LiRuO2 (#227) (NSP calculation) was studied in r²SCAN, where its mass per unit volume equals 6.43 g/cc, its cohesive energy equals 4.75 eV per atom and its DOS at the Fermi level equals 1.106 per eV per atom.

Within HSE06, BiOF (#37) is found to have a magnetic moment per atom of 0.00 Bohr magnetons per atom.

Within PBE, La2CoNiZn2 (#26) is found to have a magnetic moment per atom of 0.00 Bohr magnetons per atom.

Cu9Hg2S7 (#5) was studied in r²SCAN, where its mass per unit volume equals 6.38 g/cc, its cohesive energy equals 3.36 eV per atom and its DOS at the Fermi level equals 0.275 per eV per atom.

Rb2NiP2 (#139) was studied in r²SCAN, where its mass per unit volume equals 2.82 g/cc, its decomposition energy ΔE_d (compound minus competing phases) equals 179 meV/atom and its cohesive energy equals 2.97 eV per atom.

Within r²SCAN+rVV10, ZnBe2MoN4 (#31) is found to have a mass per unit volume of 4.98 g/cc and a cohesive energy of 5.07 eV per atom.

Li2MgSnS4 (P2/m) was studied in r²SCAN, where its magnetic moment per atom equals 0.00 Bohr magnetons per atom.

antifluorite K2Te was studied in r²SCAN+rVV10, where its mass per unit volume equals 2.55 g/cc, its decomposition energy ΔE_d (compound minus competing phases) equals -159 meV/atom and its cohesive energy equals 2.65 eV per atom. In experiments on it, the density is 2.51 g/cm³ (fluorite, X-ray) and the cohesive energy is 2.52 eV per atom (heats of formation).

Within vdW-DF-cx, brucite Mg(OH)2 (P-3m1) is found to have a ΔH_f of -1.78 eV per atom. In experiments on it, the formation enthalpy is -925.1 kJ/mol (hexagonal, 298 K).

Within r²SCAN, CsBa2CrTe4 (#20) is found to have a ΔH_f of -1.29 eV per atom.

ZrNI (#14) was studied in r²SCAN+D3, where its cell volume per atom equals 24.4 A^3/atom.

K4NaTe3 (#87) was studied in r²SCAN+rVV10, where its mass per unit volume equals 3.37 g/cc, its decomposition energy ΔE_d (compound minus competing phases) equals -17 meV/atom and its cohesive energy equals 2.73 eV per atom.

Within r²SCAN, Th2CO2 (#164) is found to have a calculated smallest direct band-gap energy E_g,dir of 1.60 eV.

Within HSE06, Be3GaAsTe3 (#160) is found to have a calculated smallest direct band-gap energy E_g,dir of 2.03 eV.

Within r²SCAN, NaTmS2 (#166) (remark: 4f moments left out) is found to have a magnetic moment per atom of 0.00 Bohr magnetons per atom.

Mg13TlPb5 (#123) was studied in r²SCAN, where its mass per unit volume equals 5.27 g/cc, its decomposition energy ΔE_d (compound minus competing phases) equals 27 meV/atom, its cohesive energy equals 2.14 eV per atom and its DOS at the Fermi level equals 0.11 per eV per atom.

HfNiSn (#186) (NSP calculation) was studied in r²SCAN, where its mass per unit volume equals 10.88 g/cc, its cohesive energy equals 5.32 eV per atom and its DOS at the Fermi level equals 0.16 per eV per atom. Measurements on HfNiSn (AgAsMg type, F-43m) find a density of 10.5 g/cm³ (powder, X-ray density).

Within PBE, La3Pd4Zn4 (#71) is found to have a ΔH_f of -0.70 eV per atom.

Tl8TeSe3 (#81) was studied in PBE, where its cell volume per atom equals 34.7 A^3/atom.

Within r²SCAN, ZrIrB (#189) is found to have a mass per unit volume of 12.02 g/cc, a decomposition energy ΔE_d (compound minus competing phases) of 105 meV/atom, a cohesive energy of 7.21 eV per atom and a DOS at the Fermi level of 0.23 per eV per atom.

Within r²SCAN+rVV10, K2AgI (#166) is found to have a cell volume per atom of 41.6 A^3/atom.

Within r²SCAN+U, Mn2HF3 (#38) is found to have a magnetic moment per atom of 0.00 Bohr magnetons per atom.

Within r²SCAN, wurtzite CuCl (#186) is found to have a magnetic moment per atom of 0.00 Bohr magnetons per atom.

Sm2CuIn3 (#25) was studied in r²SCAN, where its mass per unit volume equals 8.00 g/cc, its decomposition energy ΔE_d (compound minus competing phases) equals 30 meV/atom and its DOS at the Fermi level equals 0.61 per eV per atom.